Task: estimate the r2SCAN meta-GGA result for a nearest-neighbor B$_{N}$–V$_{N}$ pair in hexagonal boron nitride (at the measured lattice, charge +1, atom: B with 3 B at 1.60 to 1.67 Å, part of the defect) (remark: leaves out electrons in basins with no nucleus).
Answer: ground-state q$_{Bader}$(B) 0.49 e

Task: estimate the r2SCAN meta-GGA result for an extra B atom in amorphous Ta4N5 (in one cell, at the highest saddle of the easiest endless path, with nearby atoms N 1.44, N 1.55, Ta 2.41, Ta 2.47, Ta 2.71 Å away) (remark: a learned potential made the glass).
Answer: Bader effective charge of B 1.34 e, approximate partial volume of B -0.3 Å^3 and maximum host-atom displacement (N atom) 0.33 angstrom

Task: estimate the r2SCAN meta-GGA result for B$_{i}$ migration in V$_2$N (divanadium nitride) [P-31m] (highest-energy transition state of (001) in-plane migration, B neighboring 6 V).
Answer: net Bader charge of boron -0.96 e and volume of the B atom's Bader basin 9.8 Å^3

Task: estimate the r²SCAN on r²SCAN+rVV10 geometries result for a B atom (in BCl2; bonded to 2 Cl, and to Si of the surface) of the adsorbed product of the step Si-H* + BCl3 → Si-BCl2* + HCl on Si$_{0.5}$Ge$_{0.5}$(100)-2×1 with 1 ML of H (one on every dimer atom) (adsorbed at a surface density of 0.82 × 10¹⁴ per cm²) (remark: one random arrangement of the alloy; the product may have lower forms).
Answer: ground-state partial charge on B from Bader analysis 0.81 e